Q: What does PBEsol give for ZrS₂ (space group C2/m, monoclinic)?
A: The computed widest band gap in the vicinity of the Fermi level is 0.819 eV and the computed HOMO-LUMO gap is 0.819 eV.
As measured, ZrS2 (P-3m1) has a band gap of 1.82 eV.

Q: What does rSCAN give for YGaO₃ (space group R3̄c, rhombohedral)?
A: The enthalpy of formation is -3.0 eV atom⁻¹.

Task: estimate the PET-OMat-S (machine-learned potential) result for a neutral Sn-on-Si antisite (site 1 of 3) in Sn2Si3 (space group I-4m2) (30-atom cell, Si-rich).
Answer: E_form -0.3 eV

Q: What does r2SCAN give for InAl₅As₅Sb (space group Cm, monoclinic)?
A: The computed widest band gap in the vicinity of the Fermi level is 1.365 eV and the computed HOMO-LUMO gap is 1.365 eV.

Q: What does r2SCAN+rVV10 give for the neutral V_Pt defect in Pt₆ZnSb (space group Fm3̄m, cubic) (32-atom simulation cell, with respect to the elemental phases)?
A: The E_form is 0.7 eV.

Q: What does r2SCAN give for LaCuIn₃ (space group Fmm2, orthorhombic)?
A: The volume per atom is 24 A^3/atom.

Task: estimate the HSE06 result for Au₃Bi₅Sb(101̄0) surface (space group P31m, trigonal) (5.9 Å thick film) (remark: doubtful: it includes the strain energy of another functional's geometry).
Answer: γ_surf 0.4 J m-2

Q: What does rVV10 give for SnSb₃Te₆ (space group Cm, monoclinic)?
A: The electronic density of states near the Fermi level (within about 0.2 eV) is 0.434 states/eV per atom.

Q: What does vdW-DF2 give for Ca₂ScCu₉(100) surface (space group C2/m, monoclinic) (12.2 Å thick film)?
A: The electronic density of states near the Fermi level (within about 0.2 eV) is 0.519 states/eV per atom.

Task: estimate the r2SCAN result for IrRh₂Zn(100) surface (space group I4̄m2, tetragonal) (7.6 Å thick film).
Answer: avg. NN distance rNN 2.606 Å, distance between the top and bottom atomic planes of the slab 5.824 Å and smallest interatomic separation 2.568 Å

Q: What does HSE06 give for the Na_Cd defect in stannite Cu₂CdGeSe₄ (1 out of 4)?
A: The computed widest band gap in the vicinity of the Fermi level is 0.974 eV and the computed HOMO-LUMO gap is 0.000 eV.
Measurements on undoped Cu2CdGeSe4 (stannite, I-42m) find a band gap of 1.29 eV (300 K, indirect).

Task: estimate the r2SCAN result for the Ga_Au defect in AuAl (space group Pnma, orthorhombic) (with 12.5% gallium) (remark: doubtful: the cells may differ in a second way, such as a distortion that only some of them made, so their differences needn't come from the stated change).
Answer: electronic density of states near the Fermi level (within about 0.4 eV) 0.231 states/eV per atom